With r²SCAN+rVV10, we obtain for Ge3Sb2O9 in P63/m, No. 176 a bulk modulus B0 of 44 GPa.
With r²SCAN, we obtain for C14 Laves phase NbFe2 in P63/mmc, No. 194 a bulk modulus B0 of 174 GPa.
With r²SCAN, we obtain for Mn28Ni in I-43m, No. 217 a bulk modulus B0 of 73 GPa.
With r²SCAN+U, we obtain for BaMn(AsO4)2 in C2/m, No. 12 a bulk modulus B0 of 66 GPa.
With r²SCAN+rVV10, we obtain for KAgTe in Pnma a bulk modulus B0 of 35 GPa.
Calculations on CaBi2 in Cmcm, No. 63 with r²SCAN+rVV10 yield a bulk modulus B0 of 42 GPa.
With r²SCAN+U+rVV10, we obtain for LiCuMnCl4 in Imma, No. 74 a bulk modulus B0 of 47 GPa.
With r²SCAN, we obtain for Ag2MgGeSe4 in I-4 a bulk modulus B0 of 51 GPa.
With r²SCAN+rVV10, we obtain for CNSOF5 in P-1, No. 2 a bulk modulus B0 of 13 GPa.
Calculations on stannite Cu2BeSnS4 with r²SCAN yield a bulk modulus B0 of 82 GPa.
With r²SCAN, we obtain for Mg4Rh3Zn in I4/mmm a bulk modulus B0 of 110 GPa.
With r²SCAN+U, we obtain for Sr7CuW16O48 in P1, No. 1 a bulk modulus B0 of 83 GPa.